Compound	Symmetry	System	Method	Remark	Result
Ti₂CN	P3̄m1	+1.5% axial strain in the [0001] direction	MACE-MPA-0 (machine-learned potential)	-	energy difference ΔE with respect to the unstrained lattice 3.312 meV per atom; uniaxial stress (tension positive) 7.157 GPa
Co₂PtNiSi₄	Pm	(001) in-plane biaxial strain of -0.5%	GFN1-xTB (tight binding)	doubtful: it relaxed to a cell whose proportions differ from the given one's by over 8%	energy difference ΔE with respect to the unstrained lattice 0.182 meV per atom; ⟨σ∥⟩ (tension positive) -0.904 GPa
RbGa3	I-4m2	+2.4% biaxial strain in the (100) plane	SevenNet-0+D3(BJ) (machine-learned potential)	-	energy difference ΔE with respect to the unstrained lattice 3.918 meV per atom; ⟨σ∥⟩ (tension positive) 1.027 GPa
ordered Cs₀.₅Rb₀.₅Cl₀.₇₅Br₀.₂₅	P4mm	under biaxial strain of +1.6% in the (100) plane, other dimensions fixed	PBE+D4	-	energy difference ΔE with respect to the unstrained lattice 2.090 meV per atom; ⟨σ∥⟩ (tension positive) 0.558 GPa
Nb₅C₂N₃	R3̄m	under biaxial strain of +1% in the (101̄0) plane, other dimensions fixed	PET-MAD-S 1.6 (machine-learned potential)	-	energy difference ΔE with respect to the unstrained lattice 4.226 meV per atom; ⟨σ∥⟩ (tension positive) 6.058 GPa
ordered GeS₀.₅Se₁.₅	C2	(001) in-plane biaxial strain of +2.4%	SevenNet-0 (machine-learned potential)	-	energy difference ΔE with respect to the unstrained lattice 2.646 meV per atom; ⟨σ∥⟩ (tension positive) 0.606 GPa
ordered SnS₀.₆Se₁.₄	Cm	applied [010]–[100] shear of +6.75%	PBE+D3(BJ)	-	energy difference ΔE with respect to the unstrained lattice 10.65 meV per atom; shear stress τ 2.044 GPa
Tl₂BiSbS₄	C2/m	applied [100]–[010] shear of +4.5%	PET-OMAD-S (machine-learned potential)	-	energy difference ΔE with respect to the unstrained lattice 5.615 meV per atom; shear stress τ 1.570 GPa